DFT results

[harmonic transition-state theory on optB88-vdW//rev-vdW-DF2] reaction Rh(cod)(Cp)* → Rh(cod)* + (Cp)* on Rh(111) precovered with 3.8 NH per nm², 1.57 nm² cell, cod: 1,5-cyclooctadiene (remark: the same calculation in rev-vdW-DF2 missed its lab check on clean surfaces' barriers; only an estimate, as no saddle converged; may be too fast, as any rise to the separated fragments isn't counted): log10 of the forward rate constant in s⁻¹ (200 °C) = 2.7, log10 of the forward rate constant in s⁻¹ (300 °C) = 4.4, log10 of the forward rate constant in s⁻¹ (400 °C) = 5.6
[r2SCAN molecular dynamics] Cl-Si(100)(2×1) with one Si-Cl bond on each dimer atom, one impact of a neutral 50 eV Ar atom, incident at 75° from the normal, on a line that passes 1.52 Å from Cl 1.9 Å above the top and 0.90 Å from Cl 1.9 Å above the top, slab at 0 K, depths below the host's highest atom, negative above it (remark: one trajectory, not a mean): depth of the projectile (at 0.8 fs) = -5.55 Å, depth of the projectile (at 5 fs) = -5.38 Å, depth of the projectile (at 9.2 fs) = -5.21 Å, depth of the projectile (at 13.4 fs) = -5.05 Å, depth of the projectile (at 17.6 fs) = -4.88 Å, depth of the projectile (at 21.7 fs) = -4.71 Å
[rev-vdW-DF2] solid Sn3(Me)6S3, molecular crystal, space group P21/c, 8 formula units per primitive cell: mean Sn-S bond length = 2.451 Å, mean Sn-C bond length = 2.159 Å, shortest intermolecular S-H contact = 2.71 Å, shortest intermolecular S-S contact = 3.43 Å, shortest intermolecular S-C contact = 3.46 Å, shortest intermolecular Sn-S contact = 3.53 Å
[ωB97M-V//ωB97X-D3(BJ)] gas-phase DEA reaction RuH2F2 + e⁻ → RuH2F⁻ + F (remark: not checked against measurements): thermochemical threshold energy at 0 K = 2.65 eV
[r2SCAN-D4//ωB97X-D3(BJ)] gas-phase ion-pair formation e⁻ + Zn(NHMe) → Zn⁺ + NHMe⁻ + e⁻ (remark: not checked against measurements): thermochemical threshold energy at 0 K = 9.90 eV
[rev-vdW-DF2//r2SCAN+rVV10] bare Cu(111), reaction [C5H7O2]* + Ta(NMe2)5 → NMe2* + [C5H7O2]Ta(NMe2)4* (Ta(NMe2)5 = pentakis(dimethylamido)tantalum) at a full inhibitor layer of acetylacetone (enol) (bound by Hacac → C5H7O2* + ½ H2; 2.7 per nm²), 1.48 nm² cell (remark: not checked against measurements; a product has no bond to the surface, and might desorb): reaction energy (from the separated reactants to the adsorbed products) = -1.09 eV
[r2SCAN+rVV10] GaN(10-10) fully covered with Ga–OH and N–H groups (one adsorbate per top-layer Ga or N), band of the O-H stretch of weakly hydrogen-bonded OH bonded to Ga (6 modes per cell), 1.0 nm² cell (remark: rough for a hydrogen-bonded group): anharmonic wavenumber (Morse estimate) = 3515 cm-1
[ωB97M-V/SMD//B3LYP-D4] hydrolysis of the Si-H bond of SiH2(GeH3)-H (SiGe cluster model) in water, 3 further explicit waters, in pure water, direct path with no adduct (remark: this method missed its lab check): gas-phase electronic part of the Gibbs energy barrier at 25 °C = 127.6 kJ/mol, continuum solvation part of the Gibbs energy barrier at 25 °C = -37.0 kJ/mol, zero-point part of the Gibbs energy barrier at 25 °C = -3.5 kJ/mol, thermal enthalpy part of the Gibbs energy barrier at 25 °C = -4.0 kJ/mol, entropic (-TΔS) part of the Gibbs energy barrier at 25 °C = 47.4 kJ/mol
[LAK on r2SCAN geometries] non-crystalline In–Ga–Zn oxide with [In]:[Ga]:[Zn] = 4:2:3, O atom (bonded to 2 In and 2 Zn; 3.82 Å from the defect) at interstitial H (charge +1; as a hydroxyl; nearest metals Zn at 2.3 Å, Zn at 2.4 Å, In at 2.7 Å, In at 2.8 Å and Ga at 2.9 Å) (remark: such values missed their lab check; a learned potential made the glass; the structure isn't a minimum in HSE06; includes a lasting rearrangement of the glass): quadrupole coupling C_Q of ¹⁷O = 1.37 MHz
[PBE0-D3(BJ) on r2SCAN+rVV10 geometries] hydrogen-containing amorphous carbon (36 at.% H, cell formula C96H54), one Kr atom, at one cell's lowest site, centred 2.38 Å from the nearest atom of the undisturbed glass, closest contact Kr to H 2.60 Å (remark: not checked against measurements; the glass is a bond-switching model): solution energy (from the free gas, negative if bound) = 0.14 eV
[LAK ΔSCF on r2SCAN geometries] non-crystalline In–Ga–Zn oxide with [In]:[Ga]:[Zn] = 2:1:1, In atom (with a share of the trapped electrons; neighbours O at 2.14, 2.23, 2.23 and 2.54 Å; nearest metal Ga at 2.80 Å; 1.75 Å from the defect) at an O vacancy holding one H (charge -1; as H on metal; the missing O was bonded to 2 In and 1 Ga; nearest metals Ga at 1.5 Å, In at 1.7 Å, In at 2.3 Å, Ga at 3.8 Å and In at 3.9 Å) (remark: not checked against measurements; a learned potential made the glass; metals trap two of the electrons, and in HSE06 such forms are almost never as stable as charge +1; without the cell's charged background, about 0.2 eV higher per unit of positive charge): core-level In 3d binding-energy shift (relative to its element's mean in the defect-free film) = -0.16 eV
[ωB97M-V/SMD//B3LYP-D4 with no outer waters] [Au(OH)2]⁻ dissolved in water, linear, singlet: Wiberg bond order from Au to hydroxide = 0.41
[RPBE] CoSi (cobalt monosilicide) in P213, no. 198, F in an interstitial position (F(i)) (remark: not checked against measurements; it's magnetic in only some functionals): formation energy relative to that of F's most stable site (extreme Co-rich limit, where a native defect costs no energy) = 2.02 eV, formation energy relative to that of F's most stable site (extreme Si-rich limit, where a native defect costs no energy) = 2.68 eV, formation energy relative to that of F's most stable site (chemical potentials midway between their two extremes) = 1.82 eV
[HISS] Si4O5N2/Si(001), Si dangling bond (backed by three Si, a model of the Pb1 centre) near the interface, 1.0 Å into the Si from interface 2, total charge +1, reaction: Si-H + H in a bond of the channel → bare Si + H2 (remark: one path at one site in one model; the H2 is bound to the site; the same calculation in HSE06 missed its lab check): reverse barrier = 0.58 eV
[RPBE] an N dangling bond (backed by three Ga) near the interface of Si3N4 on the polar faces of GaN, 0.8 Å into the GaN from interface 2, the N face, (000-1), of GaN against Si3N4, total charge 0, reaction: N-H + H′2 → N-H′ + HH′ (remark: one path at one site in one model; an end point may not be fully relaxed; the path dips below its start; not checked against measurements): reaction energy (final less initial state) = 0.00 eV
[r2SCAN+rVV10] bare C54-TiSi2(001), tetrakis(dimethylamido)hafnium adsorbed on a full inhibitor layer of butanethiol (bound by BuSH → C4H9S* + H*; 5.1 per nm²), 1.57 nm² cell (remark: not checked against measurements; the slab has a lower form): molecular adsorption energy (negative if bound) = -0.59 eV